Calculated properties

1. IGZO (R3m), Al$_{\mathrm{Ga}}$, Δμ$_i$ = 0 for all elements, relative to the elemental phases: hybrid DFT (HSE06) (remark: not checked against measurements) formation energy with Fermi level in mid gap -2.82 eV, most stable charge with Fermi level in mid gap 0.00 e, formation energy with Fermi level at valence band top (charge 0) -2.82 eV
2. gas-phase dissociative electron attachment e⁻ + AlMe2(dmp) → AlMe(dmp)⁻ + CH3, dmp: 3-dimethylaminopropyl: r2SCAN-D4//ωB97X-D3(BJ) (remark: not checked against measurements) thermochemical threshold energy at 0 K 3.28 eV
3. H interstitial near the Al$_2$O$_3$/Al$_{0.25}$Ga$_{0.75}$N(0001) interface, in a-Al$_2$O$_3$, 3.8 Å from interface 1 with the Ga face (0001) of Al$_{0.25}$Ga$_{0.75}$N, relaxed with 1 O bond(s) at charge +1 and 2 Al bond(s) at charge -1: TASK (remark: one site in one model; one charge is only metastable; its depth differs with its charge; the same calculation in HSE06 missed its lab check) transition level above valence band of Al0.25Ga0.75N (+1/0) 4.28 eV
4. beta-trisilicon tetranitride, H$_{\mathrm{N}}$, +2 charged defect at the 2c N site on the threefold rotation axis: hybrid DFT (HSE06) (remark: its small supercell probably lowers the symmetry; rough, as a distortion around the defect is nearly unstable) on-site force constant of H (softest direction) 2.9 eV/Å², on-site force constant of H (intermediate direction) 4.5 eV/Å², on-site force constant of H (stiffest direction) 4.6 eV/Å²